crystal, symmetry, case, theory, remark, result
FeIn2Se4 (iron indium selenide), I-42m, -, PET-OMat-S (machine-learned potential), -, cell volume per atom 29 Å3/atom
MoWPt4Ni3 intermetallic, Cm, -, GGA-PBEsol, -, electronic density of states near the Fermi level (within about 0.4 eV) 0.639 states/eV per atom; enthalpy of mixing ΔH_mix from the C2/m end members W2Pt4Ni3 and Mo2Pt4Ni3 -0.308 meV atom⁻¹
tantalum molybdenum vanadium sulfide Ta2MoVS8, Pmm2, "neutral Vac_S defect (next to 1 Mo and 2 Ta), 24-atom simulation cell", r2SCAN+D3(BJ), -, electronic density of states near the Fermi level (within about 0.4 eV) 0.313 states/eV per atom; spin polarization near E_F -21.08 %; net μ_spin per cell 4.896 Bohr magnetons; highest spin magnetic moment among all atomic sites 1.308 Bohr magnetons
La2Rh2Au intermetallic, Cmmm, "(110) surface, film thickness 11.4 Å", BLYP, doubtful: it includes the strain energy of another functional's geometry, surface energy γ 0.8 J m⁻²